Al5NP3As (Imm2) by GGA-PBEsol => formation energy per atom -0.6 eV/atom
CaTi₂O₄ (Cmcm), Ba_Ti center, 1 in 12 by GGA-PBEsol => lattice parameter along the a axis 3.040 Å, lattice constant b 9.846 Å, lattice parameter c 10.27 Å, avg. dopant–NN distance (6 neighbors) 2.478 Å, volumetric strain based on volume per atom 4.625 %
Sc₂In₃GaN₆ (C2/m), neutral V_N center (next to 4 In and 2 Sc), 36-atom cell, from the pure elements by r²SCAN => defect formation energy 2.4 eV
ordered Mg₀.₅Hg₀.₅Te (I4̄2d) by HISS => calculated electronic band gap 1.9 eV
HfMo₃Se₂Te₆ (P3m1), As_Te center (site 5 of 6), 1 in 24 by rVV10 => average DOS within approximately ±0.4 eV of the Fermi level 0.355 states/eV per atom
Fr₂RbBiF₆ (Fm3̄m), neutral Fr_Rb center, 40-atom cell, from the pure elements by r²SCAN => defect formation energy 1.0 eV
ordered In₀.₁₂₅Ga₀.₈₇₅Sb (Cm), As_Sb center (site 8 of 8), 1 in 24 by r2SCAN+SOC (remark: doubtful: it includes the strain energy of another functional's geometry) => substitution energy E_sub -0.2 eV
ZrV₂Ga₄ (I4/mmm) by PBEsol+DMFT => long-time d-shell moment in the paramagnet (maximum over sites) 0.227 μ_B, largest instantaneous d-shell moment m_inst 1.906 μ_B, mass enhancement factor 1.241
Fe₂Co₂PtNi (P3̄m1) by GGA-PBEsol => polycrystalline shear wave velocity 2.637 km/s, θD from elastic constants 389.2 K
Sc₆C₂Bi₃ (I4/mmm), (101) slab, 4.3 Å film by GGA-PBEsol => E_vac − EF 3.1 eV
CaPd₂InGa (P4/nmm), (100) slab, 6.5 Å film by HSE => calculated electronic band gap 0.0 eV
Mg3HfZr2Ni3 (Amm2) by r²SCAN => formation energy per atom -0.2 eV/atom